Simulation summary

Within r2SCAN, an atomically thin sheet of In2Sb4Te9 is found to have an electron affinity of 4.79 eV.
An atomically thin sheet of ordered GeSe0.5Te0.5 (+2% uniaxial strain in its plane, at right angles to a shortest lattice vector) was studied in LDA+SOC, where its electron affinity equals 3.92 eV.
An atomically thin sheet of SnSSe was studied in PW91 (remark: doubtful), where its electron affinity equals 5.27 eV.
A sheet of GeSb2Se4 was studied in PBEsol (remark: doubtful), where its electron affinity equals 5.53 eV.